First-principles data

1. solid Co(C6H12N3S2)3 (C6H12N3S2 has SMILES CN(C)C(=S)N=C([S-])N(C)C), molecular crystal, space group Pca21, 4 formula units per primitive cell: rev-vdW-DF2 lowest zone-centre optical phonon wavenumber 13 cm^-1
2. wurtzite AlN in No. 186, interstitial O atom (O_i), net magnetization 1 μB (q = +1), 0 μB (q = 0): r2SCAN (remark: the same atoms are lower as another defect; such energies were too low in their lab check) vertical emission energy for recombination of a conduction band electron with the defect in charge state +1 3.08 eV, vertical photoionisation energy for hole release from charge state +1 1.82 eV
3. low-density a-InGaZnO4 (ρ = 5.53 g/cm³), O atom (bonded to 1 In and 2 Ga; 3.87 Å from the defect) at an O vacancy holding one H (charge -1; as H on metal; the missing O was bonded to 3 In and 1 Zn; nearest metals Zn at 2.1 Å, In at 2.3 Å, In at 2.5 Å, In at 2.5 Å and In at 2.8 Å): r2SCAN (remark: not checked against measurements; a learned potential made the glass; it may ionize in a larger cell; metals trap two of the electrons, and in HSE06 such forms are almost never as stable as charge +1; without the cell's charged background, about 0.2 eV higher per unit of positive charge; with the core hole its sign may differ) O 1s BE shift (initial state only) vs. mean O BE of the defect-free film 0.37 eV, initial-state chemical shift of the O 1s XPS binding energy from the same atom's defect-free value -0.38 eV
4. isolated Ag atom dissolved in a-SiO2 (OH:Si = 1:6), mean over the most stable site of each cell: r2SCAN (remark: not checked against measurements; the glass is a bond-switching model; an electronic state is unsure; inside a band) (2+/+) defect level above the top of the valence band -0.83 eV